compound, system, theory, remark, isotropic ¹¹B hyperfine coupling a [MHz], axial ¹¹B hyperfine coupling b (A∥ = a + 2b) [MHz]
c-boron nitride, "C-C pair (C(N)–C(N)), charge +1, spin 1/2, about C2v symmetry, nucleus: B with 4 N at 1.56 to 1.57 Å, 2.82 Å from the atom with the most spin", HSE06 hybrid DFT, in a test radical the isotropic part was over 25% off the all-electron value, -3.34, -0.42